Computed values

r2SCAN meta-GGA gives an In atom (bonded to 5 O and 2 H; to 6 O without the defect; 1.86 Å from the defect) at an O vacancy holding two H (charge 0; as two H on metals; the missing O was bonded to 3 In and 1 Ga; nearest metals In at 2.1 Å, Ga at 2.2 Å, In at 2.3 Å, In at 2.4 Å and In at 3.3 Å) in indium gallium oxide (amorphous, 3 In per 1 Ga) (remark: not checked against measurements; a learned potential made the glass; with the core hole its sign may differ) a ΔEB(In 1s, initial state) with respect to the pristine-film In average of -0.02 eV and an In 1s binding energy shift without final-state effects, relative to the same atom in the absence of the defect of 0.27 eV.
r2SCAN meta-GGA predicts that an In atom (bonded to 5 O; to 6 O without the defect; 2.33 Å from the defect) at an O vacancy (charge 0; the missing O was bonded to 1 In, 1 Ga and 1 Zn; nearest metals Zn at 2.1 Å, In at 2.3 Å, Ga at 2.5 Å, Ga at 2.6 Å and Zn at 3.2 Å) in amorphous indium gallium zinc oxide with an atomic ratio of In:Ga:Zn = 3:2:1 (remark: not checked against measurements; a learned potential made the glass; with the core hole its sign may differ) has a ΔEB(In 1s, initial state) with respect to the pristine-film In average of 0.40 eV and an In 1s binding energy shift without final-state effects, relative to the same atom in the absence of the defect of 0.42 eV.
r2SCAN meta-GGA gives an In atom (bonded to 6 O; 3.57 Å from the defect) at an O vacancy (charge 0; the missing O was bonded to 4 In; nearest metals In at 1.6 Å, In at 2.2 Å, In at 2.2 Å, In at 2.6 Å and In at 3.6 Å) in indium gallium oxide (amorphous, 2 In per 1 Ga) (remark: not checked against measurements; a learned potential made the glass; with the core hole its sign may differ) a ΔEB(In 1s, initial state) with respect to the pristine-film In average of -0.31 eV and an In 1s binding energy shift without final-state effects, relative to the same atom in the absence of the defect of 0.21 eV.
r2SCAN meta-GGA predicts that an In atom (bonded to 5 O; to 6 O without the defect; 2.12 Å from the defect) at an O vacancy (charge 0; the missing O was bonded to 4 In; nearest metals In at 1.4 Å, In at 2.1 Å, In at 2.2 Å, In at 2.5 Å and In at 3.8 Å) in amorphous indium gallium zinc oxide with an atomic ratio of In:Ga:Zn = 10:1:1 (remark: not checked against measurements; a learned potential made the glass; it may ionize in a larger cell; with the core hole its sign may differ) has a ΔEB(In 1s, initial state) with respect to the pristine-film In average of 0.42 eV and an In 1s binding energy shift without final-state effects, relative to the same atom in the absence of the defect of 0.23 eV.
r2SCAN meta-GGA gives an In atom (with a share of the trapped electrons; neighbours O at 2.15, 2.20, 2.25 and 2.29 Å; nearest metal In at 2.90 Å; 2.04 Å from the defect) at an O vacancy holding one H (charge -1; as H on metal; the missing O was bonded to 4 In; nearest metals In at 1.6 Å, In at 2.0 Å, In at 2.3 Å, In at 2.7 Å and In at 3.8 Å) in amorphous In-Ga-Zn oxide (In:Ga:Zn = 4:1:1) (remark: not checked against measurements; a learned potential made the glass; it may ionize in a larger cell; metals trap two of the electrons, and in HSE06 such forms are almost never as stable as charge +1; without the cell's charged background, about 0.2 eV higher per unit of positive charge; with the core hole its sign may differ) a ΔEB(In 1s, initial state) with respect to the pristine-film In average of 0.32 eV and an In 1s binding energy shift without final-state effects, relative to the same atom in the absence of the defect of 0.24 eV.
r2SCAN meta-GGA gives an In atom (bonded to 5 O; 3.41 Å from the defect) at interstitial H (charge -1; as a hydroxyl; nearest metals Zn at 2.0 Å, Zn at 2.3 Å, Zn at 2.5 Å, Zn at 2.5 Å and Zn at 2.8 Å) in amorphous In-Zn oxide (In:Zn = 1:5) (remark: not checked against measurements; a learned potential made the glass; it may ionize in a larger cell; metals trap two of the electrons, and in HSE06 such forms are almost never as stable as charge +1; without the cell's charged background, about 0.2 eV higher per unit of positive charge; with the core hole its sign may differ) a ΔEB(In 1s, initial state) with respect to the pristine-film In average of 0.28 eV and an In 1s binding energy shift without final-state effects, relative to the same atom in the absence of the defect of 0.07 eV.
r2SCAN meta-GGA gives an In atom (with a share of the trapped electrons; neighbours O at 2.06, 2.18 and 2.23 Å; nearest metal Zn at 2.64 Å; 1.6 Å from the defect) at an O vacancy with one H 4.2 Å away (charge -1; as H on metal; the missing O was bonded to 2 In and 2 Zn; the metals nearest to the vacant site are In at 1.6 Å, Zn at 2.0 Å, Zn at 2.5 Å, In at 3.1 Å and Zn at 3.3 Å) in amorphous In-Zn oxide (In:Zn = 1:2) (remark: not checked against measurements; a learned potential made the glass; it may ionize in a larger cell; metals trap two of the electrons, and in HSE06 such forms are almost never as stable as charge +1; without the cell's charged background, about 0.2 eV higher per unit of positive charge; with the core hole its sign may differ) a ΔEB(In 1s, initial state) with respect to the pristine-film In average of 0.06 eV and an In 1s binding energy shift without final-state effects, relative to the same atom in the absence of the defect of 0.17 eV.
r2SCAN meta-GGA gives an In atom (with a share of the trapped electrons; neighbours O at 2.08, 2.12, 2.17 and 2.59 Å; nearest metal In at 3.03 Å; 1.7 Å from the defect) at an O vacancy (charge 0; the missing O was bonded to 2 In, 1 Ga and 1 Zn; nearest metals In at 1.7 Å, In at 1.9 Å, Zn at 2.6 Å, Ga at 3.2 Å and Ga at 3.3 Å) in amorphous indium gallium zinc oxide with an atomic ratio of In:Ga:Zn = 5:1:3 (remark: not checked against measurements; a learned potential made the glass; with the core hole its sign may differ) a ΔEB(In 1s, initial state) with respect to the pristine-film In average of 0.30 eV and an In 1s binding energy shift without final-state effects, relative to the same atom in the absence of the defect of 0.14 eV.
r2SCAN meta-GGA predicts that an In atom (bonded to 6 O; 3.85 Å from the defect) at an O vacancy holding one H (charge -1; as H on metal; the missing O was bonded to 2 In and 2 Zn; nearest metals Zn at 1.8 Å, Zn at 1.9 Å, In at 2.1 Å, In at 2.6 Å and Zn at 3.7 Å) in amorphous indium gallium zinc oxide with an atomic ratio of In:Ga:Zn = 3:1:1 (remark: not checked against measurements; a learned potential made the glass; it may ionize in a larger cell; metals trap two of the electrons, and in HSE06 such forms are almost never as stable as charge +1; without the cell's charged background, about 0.2 eV higher per unit of positive charge; with the core hole its sign may differ) has a ΔEB(In 1s, initial state) with respect to the pristine-film In average of -0.03 eV and an In 1s binding energy shift without final-state effects, relative to the same atom in the absence of the defect of -0.03 eV.
r2SCAN meta-GGA predicts that an In atom (neighbours O at 2.07, 2.11, 2.11, 2.21 and 2.47 Å; nearest metal In at 3.05 Å; 2.14 Å from the defect) at an O vacancy (charge +2; the missing O was bonded to 3 In; nearest metals In at 2.1 Å, In at 2.1 Å, In at 2.7 Å, Zn at 3.0 Å and In at 3.8 Å) in amorphous In-Zn oxide (In:Zn = 5:1) (remark: not checked against measurements; a learned potential made the glass; without the cell's charged background, about 0.2 eV higher per unit of positive charge; with the core hole its sign may differ) has a ΔEB(In 1s, initial state) with respect to the pristine-film In average of 0.68 eV and an In 1s binding energy shift without final-state effects, relative to the same atom in the absence of the defect of 0.48 eV.
r2SCAN meta-GGA gives an In atom (neighbours O at 2.06, 2.07, 2.09 and 2.09 Å; H at 1.86 Å; nearest metal Ga at 3.21 Å; 1.86 Å from the defect) at interstitial H (charge -1; as H on metal; nearest metals In at 1.9 Å, In at 2.0 Å, Ga at 2.7 Å, In at 3.1 Å and Zn at 3.2 Å) in amorphous indium gallium zinc oxide with an atomic ratio of In:Ga:Zn = 2:3:1 (remark: not checked against measurements; a learned potential made the glass; usually not the lowest form at this charge; includes a lasting rearrangement of the glass; without the cell's charged background, about 0.2 eV higher per unit of positive charge; with the core hole its sign may differ) a ΔEB(In 1s, initial state) with respect to the pristine-film In average of -0.33 eV and an In 1s binding energy shift without final-state effects, relative to the same atom in the absence of the defect of -0.25 eV.
r2SCAN meta-GGA gives an In atom (bonded to 5 O; 3.21 Å from the defect) at an O vacancy holding two H (charge +2; as one H on metal and a hydroxyl; the missing O was bonded to 3 In and 1 Zn; nearest metals In at 2.1 Å, In at 2.1 Å, In at 2.6 Å, Zn at 2.9 Å and In at 3.2 Å) in indium zinc oxide (amorphous, 2 In per 1 Zn) (remark: not checked against measurements; a learned potential made the glass; without the cell's charged background, about 0.2 eV higher per unit of positive charge; with the core hole its sign may differ) a ΔEB(In 1s, initial state) with respect to the pristine-film In average of 0.29 eV and an In 1s binding energy shift without final-state effects, relative to the same atom in the absence of the defect of 0.14 eV.
r2SCAN meta-GGA gives an In atom (bonded to 6 O; 2.66 Å from the defect) at an O vacancy (charge +2; the missing O was bonded to 1 In and 3 Ga; nearest metals Ga at 2.2 Å, Ga at 2.3 Å, Ga at 2.3 Å, In at 2.7 Å and Ga at 3.0 Å) in amorphous In-Ga oxide (In:Ga = 1:1) (remark: not checked against measurements; a learned potential made the glass; without the cell's charged background, about 0.2 eV higher per unit of positive charge; with the core hole its sign may differ) a ΔEB(In 1s, initial state) with respect to the pristine-film In average of 0.52 eV and an In 1s binding energy shift without final-state effects, relative to the same atom in the absence of the defect of 0.35 eV.
r2SCAN meta-GGA predicts that an In atom (bonded to 6 O; to 5 O without the defect; 3.57 Å from the defect) at an O vacancy holding two H (charge 0; as two H on metals; the missing O was bonded to 1 In, 1 Ga and 1 Zn; nearest metals Ga at 1.7 Å, Zn at 2.1 Å, In at 2.2 Å, Zn at 3.4 Å and Ga at 3.5 Å) in amorphous In-Ga-Zn oxide (In:Ga:Zn = 2:1:2) (remark: not checked against measurements; a learned potential made the glass; with the core hole its sign may differ) has a ΔEB(In 1s, initial state) with respect to the pristine-film In average of 0.41 eV and an In 1s binding energy shift without final-state effects, relative to the same atom in the absence of the defect of -0.16 eV.
r2SCAN meta-GGA predicts that an In atom (bonded to 6 O; 3.61 Å from the defect) at interstitial H (charge -1; as a hydroxyl; nearest metals Zn at 2.5 Å, Zn at 2.7 Å, In at 2.8 Å, In at 2.8 Å and In at 3.0 Å) in indium zinc oxide (amorphous, 1 In per 1 Zn) (remark: not checked against measurements; a learned potential made the glass; it may ionize in a larger cell; metals trap two of the electrons, and in HSE06 such forms are almost never as stable as charge +1; without the cell's charged background, about 0.2 eV higher per unit of positive charge; with the core hole its sign may differ) has a ΔEB(In 1s, initial state) with respect to the pristine-film In average of -0.04 eV and an In 1s binding energy shift without final-state effects, relative to the same atom in the absence of the defect of 0.06 eV.
r2SCAN meta-GGA predicts that an In atom (bonded to 5 O; 3.95 Å from the defect) at an O vacancy (charge +2; the missing O was bonded to 2 Ga and 1 Zn; nearest metals Ga at 1.8 Å, Zn at 1.9 Å, Ga at 2.7 Å, Ga at 2.7 Å and Ga at 3.4 Å) in amorphous indium gallium zinc oxide with an atomic ratio of In:Ga:Zn = 2:1:1 (remark: not checked against measurements; a learned potential made the glass; without the cell's charged background, about 0.2 eV higher per unit of positive charge; with the core hole its sign may differ) has a ΔEB(In 1s, initial state) with respect to the pristine-film In average of 0.10 eV and an In 1s binding energy shift without final-state effects, relative to the same atom in the absence of the defect of 0.33 eV.
r2SCAN meta-GGA predicts that an In atom (bonded to 5 O and 1 H; to 6 O without the defect; 2.30 Å from the defect) at an O vacancy holding one H (charge +1; as H on metal; the missing O was bonded to 3 In and 1 Zn; nearest metals In at 2.2 Å, In at 2.5 Å, Zn at 2.5 Å, In at 2.5 Å and In at 3.0 Å) in amorphous indium gallium zinc oxide with an atomic ratio of In:Ga:Zn = 1:3:6 (remark: not checked against measurements; a learned potential made the glass; without the cell's charged background, about 0.2 eV higher per unit of positive charge; with the core hole its sign may differ) has a ΔEB(In 1s, initial state) with respect to the pristine-film In average of 0.21 eV and an In 1s binding energy shift without final-state effects, relative to the same atom in the absence of the defect of 0.19 eV.
r2SCAN meta-GGA predicts that an In atom (bonded to 6 O; 3.53 Å from the defect) at interstitial H (charge -1; as H on metal; nearest metals Zn at 1.6 Å, In at 1.9 Å, Zn at 2.5 Å, Ga at 3.5 Å and Ga at 3.5 Å) in amorphous InGaZnO4 (remark: not checked against measurements; a learned potential made the glass; usually not the lowest form at this charge; without the cell's charged background, about 0.2 eV higher per unit of positive charge; with the core hole its sign may differ) has a ΔEB(In 1s, initial state) with respect to the pristine-film In average of -0.02 eV and an In 1s binding energy shift without final-state effects, relative to the same atom in the absence of the defect of -0.03 eV.
r2SCAN meta-GGA predicts that an In atom (bonded to 6 O; 3.17 Å from the defect) at interstitial H (charge +1; as a hydroxyl; nearest metals Ga at 2.4 Å, In at 2.5 Å, Zn at 2.6 Å, Zn at 2.7 Å and In at 3.2 Å) in amorphous indium gallium zinc oxide with an atomic ratio of In:Ga:Zn = 2:1:3 (remark: not checked against measurements; a learned potential made the glass; includes a lasting rearrangement of the glass; without the cell's charged background, about 0.2 eV higher per unit of positive charge; with the core hole its sign may differ) has a ΔEB(In 1s, initial state) with respect to the pristine-film In average of 0.03 eV and an In 1s binding energy shift without final-state effects, relative to the same atom in the absence of the defect of -0.07 eV.
r2SCAN meta-GGA predicts that an In atom (bonded to 5 O; 3.16 Å from the defect) at interstitial H (charge +1; as a hydroxyl; nearest metals In at 2.6 Å, In at 2.7 Å, In at 2.7 Å, In at 2.9 Å and In at 2.9 Å) in In₂O₃ in the amorphous state (remark: not checked against measurements; a learned potential made the glass; without the cell's charged background, about 0.2 eV higher per unit of positive charge; with the core hole its sign may differ) has a ΔEB(In 1s, initial state) with respect to the pristine-film In average of 0.12 eV and an In 1s binding energy shift without final-state effects, relative to the same atom in the absence of the defect of 0.17 eV.
r2SCAN meta-GGA predicts that an In atom (bonded to 5 O; 2.80 Å from the defect) at interstitial H (charge -1; as a hydroxyl; nearest metals In at 2.6 Å, Ga at 2.7 Å, In at 2.8 Å, Ga at 2.8 Å and In at 2.8 Å) in amorphous In-Ga-Zn oxide (In:Ga:Zn = 2:2:1) (remark: not checked against measurements; a learned potential made the glass; metals trap two of the electrons, and in HSE06 such forms are almost never as stable as charge +1; includes a lasting rearrangement of the glass; without the cell's charged background, about 0.2 eV higher per unit of positive charge; with the core hole its sign may differ) has a ΔEB(In 1s, initial state) with respect to the pristine-film In average of 0.17 eV and an In 1s binding energy shift without final-state effects, relative to the same atom in the absence of the defect of 0.14 eV.